Calculated properties

DFT (PBEsol) gives Zr2VN3 (space group Amm2) a density of states within about 0.2 eV of the Fermi level of 0.584 states/eV per atom, a shear modulus (Hill average) of 150.6 GPa, a Young's modulus (Hill average) of 378.9 GPa, a Drude plasma energy (mean over directions) of 3.364 eV, a resistivity times mean free path, ρλ (mean over directions) of 14.37 10⁻¹⁶ Ω m² and a Poisson's ratio (Hill average) of 0.258.

GFN1-xTB (tight binding) predicts that In2Al3P4As (space group R3m, no. 160) (remark: without LO-TO splitting) has a highest zone-center phonon frequency of 397 cm-1.

SCAN0 gives ZrMo2S8 (space group P-3m1, no. 164) a theoretical smallest direct gap of 1.934 eV.

r²SCAN+rVV10 gives Cu3Au-type TiPt3 (at 8 GPa) a theoretical band gap of 0.00 eV.